First-principles data

According to PBEsol, Ga$_7$P$_3$As$_3$Sb in R3m (uniaxial [0001] strain of +2.4%, laterally clamped) (remark: without LO-TO splitting) has an ω$_{max}$(Γ) of 349 cm-1.